Simulation summary

With SCAN, we obtain for the (010) face of monoclinic hafnium oxide (#14) (10.3 Å thick) (remark: doubtful: it includes the strain energy of another functional's geometry) a surface energy σ of 2.87 J/m^2. Calculations on Sc<sub>2</sub>BiO<sub>4</sub>Br (#123) with PBEsol (remark: without LO-TO splitting) yield an ω<sub>max</sub>(Γ) of 500 cm⁻¹. Calculations on an In-for-Zn substitution in ordered Mg<sub>0.5</sub>Zn<sub>0.5</sub>F<sub>2</sub> (#65) (substitution level 1/4) with PW91 (remark: doubtful: the moment doesn't fit the electron count, so bands are partly filled on this k-mesh) yield a net spin magnetisation per cell of 0.506 Bohr magnetons and a maximum site-projected spin moment of 0.162 Bohr magnetons. Calculations on Sn4GeCSi10 (Cm) with PBEsol yield a density of 4.005 g/cc, a mean nearest-neighbour distance of 2.301 Å, an a of 13.55 Å, a b of 7.943 Å, a cell parameter along the c axis of 7.883 Å and a β angle of the conventional unit cell of 124.8 deg. Calculations on Sc3InN4 (R-3m) with WC yield a calculated E<sub>g</sub> of 0.59 eV. Calculations on ordered Mg<sub>0.75</sub>Zn<sub>0.25</sub>O (#156) with PBE yield an a of 3.277 Å, a cell parameter along the c axis of 10.53 Å, a density of 3.429 g/cc, a mean nearest-neighbour distance of 1.992 Å and a min. internuclear distance of 1.983 Å. Calculations on Hg4SeS3 (P-43m) with AM05 yield a K<sub>0</sub> of 55 GPa. Calculations on Si3Ge3N8 (C2) with PBE0@PBE yield a calculated E<sub>g</sub> of 5.22 eV. Calculations on the lithium aluminum tantalum oxide Li<sub>4</sub>AlTaO<sub>6</sub> (#38) with PBEsol yield a wavenumber of the lowest-lying optical phonon at the Brillouin zone centre (negative if imaginary) of 147.0 cm⁻¹ and an orientationally averaged electronic relative permittivity ε<sub>r</sub>,∞ of 3.347. Calculations on the (11-20) face of ordered CdS<sub>0.5</sub>Se<sub>0.5</sub> (#156) (8.4 Å thick) with PBEsol yield an IP of 5.97 eV. With PBE, we obtain for a neutral Sn vacancy in Au5Sn (R32) (24-atom cell) (remark: doubtful) a density of states N(E) averaged over approximately E<sub>F</sub> ± 0.4 eV of 0.362 states/eV per atom. Calculations on an atomically thin sheet of Pb<sub>2</sub>Sn<sub>2</sub>SeS<sub>3</sub> with PBEsol yield a mean nearest-neighbour distance of 2.627 Å, a thickness between the outermost atoms of 2.891 Å, an a of 5.888 Å, a nearest-neighbor distance averaged over S atoms of 2.611 Å and a nearest-neighbor distance averaged over Se atoms of 2.675 Å. Calculations on P substituting for S in Ga2SeS (P63mc) (under -1.5% of biaxial strain in the (0001) plane, 1 in 8) with PW91 (remark: doubtful: it includes the strain energy of another functional's geometry) yield a substitution energy E<sub>sub</sub> of 1.88 eV. With PET-OMat-S+D3(BJ) (machine-learned potential), we obtain for a neutral vacancy on the Si sublattice in willemite-II silicon nitride (#220) (28-atom host supercell, N-rich regime) a defect formation energy of 7.74 eV. Calculations on the (110) face of Pb<sub>3</sub>SeTe<sub>2</sub> (#139) (12.7 Å thick) with PBEsol yield an E<sub>vac</sub> − E<sub>CBM</sub> of 3.69 eV. Calculations on a neutral N vacancy in Ta6CN2 (P-31m) (27-atom cell) with r2SCAN yield a density of states N(E) averaged over approximately E<sub>F</sub> ± 0.4 eV of 0.428 states/eV per atom. Calculations on the (11-20) face of indium aluminum sulfide InAlS<sub>3</sub> (#161) (12.6 Å thick) with PBE yield a calculated E<sub>g</sub> of 1.02 eV. Calculations on In<sub>4</sub>N<sub>3</sub>Cl<sub>3</sub> (#8) with PBEsol yield a K<sub>0</sub> of 40 GPa. With SevenNet-l3i5 (machine-learned potential), we obtain for the barium strontium zirconium oxide BaSr<sub>3</sub>Zr<sub>4</sub>O<sub>12</sub> (#6) a mixing energy relative to SrZrO<sub>3</sub> and BaZrO<sub>3</sub> in the Pnma structure of 8.849 meV/atom. With PBE, we obtain for the copper cadmium hafnium oxide CuCdHf<sub>2</sub>O<sub>6</sub> (#146) (remark: doubtful: a missing or small moment may come from starting with too little spin, or none) a density of states N(E) averaged over approximately E<sub>F</sub> ± 0.4 eV of 0.410 states/eV per atom and a maximum site-projected spin moment of 0.000 Bohr magnetons. With PBE+D3(BJ), we obtain for a neutral vacancy on the Mo sublattice in TaMoS<sub>2</sub>Se<sub>2</sub> (#156) (vs. pure elements, 24 atoms/cell) a defect formation energy of 5.76 eV. With PBEsol, we obtain for the (010) face of Ba-Sr-Bi compound BaSrBi (#44) (10.6 Å thick) (remark: doubtful) a work function φ of 2.36 eV. With PBEsol, we obtain for the cobalt platinum silicide CoPtSi<sub>4</sub> (#166) an a of 3.870 Å, a cell parameter along the c axis of 19.58 Å, a density of 7.187 g/cc, a mean nearest-neighbour distance of 2.319 Å and a min. internuclear distance of 2.259 Å. With PW91, we obtain for ordered Si<sub>1.5</sub>Ge<sub>0.5</sub>C (#20) an effective mass of electrons of 0.24 m_e.